According to PBEsol ΔSCF on r2SCAN+rVV10 geometries, a surface Rh atom (bonded to H and 9 Rh, and to As of the adsorbate; 0.1 Å above the adsorbate-free surface's top heavy atom; one of 3 alike) beside reacted AsH3 (split into As (on Rh) and 3 × H (on Rh)) on clean Rh(111) (coverage = 1.01/nm2) (remark: its lab check passed, but had no case like this; other products may be lower) has a core-level Rh 3d5/2 binding energy (from the Fermi level, calibrated to one measured line) of 307.02 eV and a core-level Rh 3d5/2 binding-energy shift (relative to the substrate's own line) of -0.20 eV.
At the transition-state theory on HSE06-D3(BJ)//r2SCAN+rVV10 level, the reaction O-H* + Hf(NEtMe)4 → O-Hf(NEtMe)3* + HNEtMe (Hf(NEtMe)4 = tetrakis(ethylmethylamido)hafnium) at a full inhibitor layer of butylphosphonic acid (bound by BuPO3H2 + OH* → PC4H10O3* + H2O; 3.3 per nm²) on amorphous HfO2 with 6.7 OH per nm² (1.19 nm² cell, gas at 10 Pa) (remark: not checked against measurements; a structure isn't fully relaxed; from a constrained structure, not a true saddle; one patch of a glass that a learned potential made; other bonds change too; with estimated vibrations) shows a log10 of the rate constant of the reaction from the adsorbed state in s⁻¹ (250 °C) of -34.5.
According to transition-state theory on rev-vdW-DF2//r2SCAN+rVV10, MoCl5 adsorbed on a full inhibitor layer of ethanol (bound by EtOH → C2H5O* + ½ H2; 5.7 per nm²) on bare Ru(0001) (1.57 nm² cell, gas at 10 Pa) (remark: not checked against measurements; it binds more strongly between the inhibitors; the adsorbed precursor is ionized, so this holds only at about one per cell; with estimated vibrations) has a log10 of the equilibrium fractional coverage by the intact molecule, ignoring reactions (400 °C) of -3.1.
According to B2GP-PLYP-D3(BJ)//ωB97X-D3(BJ), the gas-phase DEA channel RhCl2(NH2) + e⁻ → RhCl2 + NH2⁻ (remark: not checked against measurements; a ground state's spin is unsure) has a thermochemical threshold energy at 0 K of 1.83 eV.
According to LAK on r2SCAN geometries, an O atom (bonded to 1 In and 2 Ga; 3.45 Å from the defect) at interstitial H (charge -1; as H on metal; nearest metals In at 1.8 Å, In at 2.0 Å, Ga at 2.8 Å, In at 3.0 Å and Ga at 3.7 Å) in amorphous oxide of In and Ga in the atomic ratio 3:1 (remark: such values missed their lab check; a learned potential made the glass; usually not the lowest form at this charge) has a quadrupole coupling C_Q of ¹⁷O of 4.49 MHz.
At the RPBE level, SiH3Cl on unpassivated NiAl(110) (1.08 intact molecules per nm²) (remark: partly dissociated, with a bond stretched by over 18%; at best metastable, as a reacted form is lower in r2SCAN+rVV10) shows a shortest bond from adsorbate Si to surface Ni of 2.32 Å.
At the r²SCAN level, Bi on the Al site in alpha-aluminum(III) oxide in R-3c, No. 167 shows a unpaired electrons (charge +2) of 0.0, a unpaired electrons (charge +1) of 1, a unpaired electrons (charge 0) of 0.0, a unpaired electrons (charge -1) of 1, a unpaired electrons (charge -2) of 0.0 and a local moment on the Bi atom (charge +1, in its PAW sphere) of 0.17 μB.
At the r2SCAN with HSE06 band edges level, the point defect Cr_Al in zinc-blende aluminum phosphide (remark: this method missed its lab check on levels) shows a zero phonon line (electron capture at charge +1) of 1.43 eV, a relaxation energy (electron capture at charge +1) of 0.28 eV, a mean phonon energy (electron capture at charge +1) of 41 meV, a lower bound on the Huang Rhys factor (electron capture at charge +1) of 6.7, a classical barrier to nonradiative capture (electron capture at charge +1) of 1.20 eV and an emission width at 300 K (electron capture at charge +1) of 0.31 eV.
At the CCSD(T)//ωB97X-D3(BJ) level, e + CFBr2I → F + CBr2I+ + 2e (dissociative ionization, gas phase) shows a thermochemical threshold energy at 0 K of 12.01 eV.
At the HISS level, a-InGaZnO (In:Ga:Zn = 2:2:1) with one O atom replaced by F (O site originally coordinated by two Ga (1.87, 1.90 Å) and one In (2.33 Å), Fermi level at the CBM, referenced to ½F2 and ½O2) (remark: a learned potential made the glass; not checked against measurements; one site in one model) shows a formation energy (charge +1) of -0.54 eV and a formation energy (charge -1) of 1.16 eV.
At the r2SCAN+rVV10//rev-vdW-DF2 level, the reaction O3* → O2* + O* on Ir(111) precovered with 1.2 (MeCp) per nm² (1.61 nm² cell) (remark: the same calculation in rev-vdW-DF2 missed its lab check on clean surfaces' barriers; an adsorbed state may be short-lived; it may split as it lands; no saddle, as the path falls straight to the products; the top lies below the separated reactants or products) shows an energy of the proposed path's top above the adsorbed reactant of -0.05 eV.
According to rev-vdW-DF2, a single Ge_Si defect 0.5 Å beneath the Si-terminated t-WSi2(112) surface (remark: this method missed its lab check on pure metals) has a substitution energy (Ge taken from solid Ge, Si returned to solid Si) of 0.05 eV and a segregation energy (from the like site 4.4 Å deep, negative if this site is favored) of -0.61 eV.
According to r²SCAN, an O atom (bonded to 2 In and 1 Ga; 3.28 Å from the defect) at an O vacancy holding one H (charge -1; as H on metal; the missing O was bonded to 1 In and 2 Ga; nearest metals Ga at 1.6 Å, In at 2.3 Å, Ga at 2.6 Å, Zn at 3.5 Å and Ga at 3.5 Å) in low-density amorphous structure of InGaZnO4 at 5.53 grams per cubic centimetre (remark: such values missed their lab check; a learned potential made the glass; metals trap two of the electrons, and in HSE06 such forms are almost never as stable as charge +1; includes a lasting rearrangement of the glass) has a quadrupole coupling C_Q of ¹⁷O of 4.92 MHz and a field-gradient asymmetry η of 0.64.
According to LDA, wz-Al0.75Sc0.25N:Ca,Zr with 8.33% Ca and 8.33% Zr as percentages of all cation sites (0 GPa, Al28Sc12Zr4Ca4N48 quasirandom supercell, single configuration, one polar domain) (remark: the same calculation in r2SCAN+rVV10 missed its lab check) has a piezoelectric constant d33 of 46.7 pm/V, a piezoelectric constant d31 of -17.0 pm/V, a piezoelectric constant d15 of -3.0 pm/V and a piezoelectric constant d33,f of a clamped film (along c) of 18.51 pm/V.
According to HSE06 at r2SCAN's lattice, the H_i–Li_Ga pair in gallium nitride (charge state -1, C_3v symmetry) has a bond length H-N (at the defect) of 1.010 Å and a bond length Li-H (at the defect) of 1.822 Å.
According to ωB97X-D3(BJ), the gas-phase ligand exchange Cu(acac)2 + SiH3N(CH3)2 → Cu(N(CH3)2)(acac) + SiH3OC(CH3)(CHC(CH3)(O)) (acac: acetylacetonate) has an activation entropy at 298 K and 1 bar (from separated reactants, doublet path) of -188.8 J/(mol K) and a zero-point contribution to the activation enthalpy (from separated reactants, doublet path) of 2.3 kJ/mol.
At the r²SCAN level, F on O's site next to interstitial H in HfSiO4 in I41/amd (charge 0, C1 symmetry, local vibrational mode: the 2nd highest of 4, a bend or wag of H across its bond to Si) shows a share of the mode's kinetic energy (on the defect's H) of 0.96, a share of the mode's kinetic energy (on the defect's F) of 0.02, a share of the mode's kinetic energy (on a nearby O) of 0.02 and an angle of the motion from the c axis (for the defect's H) of 51 degrees.
At the PBE0-D3(BJ) level, the gas-phase reaction VF → V + F (remark: a ground state's spin is unsure) shows a bond dissociation enthalpy at 298 K of 576.0 kJ/mol and a reaction entropy at 298 K and 1 bar of 98 J/(mol K).
According to rev-vdW-DF2, the band of the C-C stretch of CH bonded to two C and Ru (the higher in wavenumber of 2 such; 2 modes per cell) at the reacting site after the step O-H* + RuCp2 → O-Ru(C5H5)* + CpH on α-cristobalite SiO2(101) with a single-silanol density of 4.9 nm⁻² (1.6 nm² supercell) (remark: not checked against measurements; the product may have lower forms) has an infrared intensity (per cell, field normal to the surface) of 0.7 km/mol.
According to r2SCAN+rVV10, polar orthorhombic Hf0.5Zr0.5O2 (space group 29) with cation-site Lu at 6.25% and compensating O vacancies on 1.56% of the O sublattice (no applied stress, one SQS realization with cell contents Hf15Zr15Lu2O63) (remark: not checked against measurements) has a Hill bulk modulus of 217 GPa and a Hill shear modulus of 107 GPa.
At the LAK ΔSCF on r2SCAN geometries level, a metal with a share of the trapped electrons at interstitial H (charge -1; with two electrons trapped on metals) in amorphous oxide of Ga and Zn in the atomic ratio 2:1 (remark: not checked against measurements; a learned potential made the glass; without the cell's charged background, about 0.2 eV higher per unit of positive charge; most sites include a lasting rearrangement of the glass; most sites are probably less stable than at charge +1) shows a core-level Ga 2p binding-energy shift (relative to its element's mean in the defect-free film, mean over 7 sites where that is Ga) of -0.50 eV, a core-level Ga 2p binding-energy shift (relative to its element's mean in the defect-free film, lowest of 7 sites where that is Ga) of -0.81 eV and a core-level Ga 2p binding-energy shift (relative to its element's mean in the defect-free film, highest of 7 sites where that is Ga) of -0.20 eV.
According to r²SCAN, the point defect Cl_N in ordered Ga0.125Al0.875N in Cm, #8 (ordered alloy, 4b site with 3 Al and 1 Ga nearest neighbors at an average distance of 1.90 Å) (remark: a lower state may be missing) has a unpaired electrons (charge +2) of 0.0 and a unpaired electrons (charge 0) of 0.0.
At the r2SCAN+rVV10 level, thiophene adsorbed on Mo(110), with half a layer of O in threefold hollows (2×1) (0.89 intact molecules per nm²) shows a shortest bond from adsorbate S to surface Mo of 2.74 Å and a largest change in S-C bond length on adsorption of 0.022 Å.
According to r2SCAN+rVV10, a Cl atom (bonded to Mo) of intact adsorbed MoO2Cl2 on surface-hydroxylated m-ZrO2(-111) (4.5 OH_br/nm²) (coverage = 0.75/nm2) (remark: a bond of the surface opens) has a bond length Cl-Mo of 2.29 Å and a height above the adsorbate-free surface's top heavy atom of 3.3 Å.
At the ωB97M-V//PBE0-D3(BJ) level, the gas-phase reaction [Li(OtBu)]2 → 2 Li(OtBu) (remark: not checked against measurements) shows a dissociation enthalpy at 298 K of 236.3 kJ/mol, a Gibbs energy of reaction at 298 K and 1 bar of 194 kJ/mol, a Gibbs energy of reaction at 500 K and 1 bar of 162 kJ/mol and a Gibbs energy of reaction at 700 K and 1 bar of 130 kJ/mol.
According to r2SCAN+rVV10, the reaction Si-O + CH3OH → Si-OCH3 + H-O of one molecule with one Si-O bond in carbon-doped oxide (SiCOH) with two CH3 for every three Si (amorphous Si27C18O45H54 model) (single typical site: bond length 1.62 Å, Si under attack with 4 O neighbors, departing O with 2 Si neighbors and a bond angle of 139°) (remark: not checked against measurements; the glass is a bond-switching model) has an energy of the molecule beside the bond before it reacts (relative to the free gas and the empty glass) of -0.52 eV.
According to r2SCAN ΔSCF on HSE06 geometries, the mean line of the regular Si atoms inside the amorphous SiO2 in a stack of SiO2/4H-SiC(1-100) stack (remark: one small model of the interface; includes this model's interface dipole) has a core-level Si 2p binding energy (from the valence band maximum of 4H-SiC, calibrated to one measured line) of 102.28 eV.
At the r2SCAN+rVV10 on rev-vdW-DF2 geometries level, an ordered monolayer of the phosphonic acid C6H2F5O3P (R-PO(OH)2 → RPO3H* + H*, R = pentafluorophenyl, H* on a surface anion) on clean Cu2O(111) (molecular coverage 3.23 nm⁻², 2 per periodic cell) (remark: not checked against measurements; a non-stoichiometric surface may be more stable; includes a rearrangement of the surface) shows a reaction energy per molecule (from the uncoated surface and the gas, negative if favourable) of -2.95 eV.
According to B3LYP-D4/C-PCM, the aqueous cleavage of the Si-C bond of Si(OH)3-CH3 (a cluster model of a low-k organosilicate) by water (helped by NH3) (3 further explicit waters, etchant at 1 mol/L, associative path) (remark: this method missed its lab check) has a Gibbs energy rise at 25 °C (between the two points that set ωB97M-V's barrier) of 177.6 kJ/mol.
At the r2SCAN + T-matrix and Boltzmann transport level, the point defect O_Ge in zinc-blende Ge0.5Si0.5 (ordered structure, neutral defect, O relaxed off-site, resembling an interstitial–vacancy pair) (remark: this method missed its lab check; the real, disordered material conducts heat much less well) shows a threshold defect concentration (lowering the lattice thermal conductivity at 300 K by 10%) of 1.1e+18 cm⁻³ and a threshold defect concentration (lowering the lattice thermal conductivity at 300 K by 50%) of 1.8e+19 cm⁻³.
According to transition-state theory on r2SCAN+rVV10 (no better than guessing on published processes), the initial uptake of MoO2Cl2 after the inhibitor acetylacetone (enol) (100 Pa; a full layer wherever it stays) on clean C54-type TiSi2(001) in comparison with amorphous HfO2 at a surface OH concentration of 6.7 per nm² (precursor pressure at the surface 10 Pa) (remark: this method missed its lab check on sticking probabilities; first steps on ideal surfaces, not a film's selectivity; one patch of a glass that a learned potential made; the slab has a lower form; this approach missed its lab check on selectivity; uptake on HfO2 is rough; uptake on TiSi2(001) is rough) has a log10 of the uptake rate on TiSi2(001) over that on HfO2 (250 °C) of 6.3.
According to r2SCAN+rVV10, a ferroelectric Pca2_1 Hf0.5Zr0.5O2(001) film sandwiched between O-terminated RuO2(100) electrodes under short-circuit conditions (8 cation planes thick, ordered alloy, rutile RuO2 strained to fit the film, abrupt single-domain model, polarization counted from cubic fluorite, polarized from bottom to top, with one O vacancy in the outermost layer at the top interface, one per 79 Å², neutral cell, planes counted from the interface that the polarization points away from) (remark: not checked against measurements; the film became distorted at an interface) has a density of states at the Fermi level in cation plane 1 of 0.056 per eV per cation, a density of states at the Fermi level in cation plane 2 of 0.0030 per eV per cation, a density of states at the Fermi level in cation plane 3 of 0.00040 per eV per cation, a density of states at the Fermi level in cation plane 4 of 3e-05 per eV per cation, a density of states at the Fermi level in cation plane 5 of 1.1e-05 per eV per cation and a density of states at the Fermi level in cation plane 6 of 0.00011 per eV per cation.